r2SCAN+rVV10 run on trigonal Sn6La10ICl in P-31m (remark: doubtful: it includes the strain energy of another functional's geometry) finished: energy of mixing from La5Sn3I and La5Sn3Cl in the P63/mcm structure = 3.456 meV/atom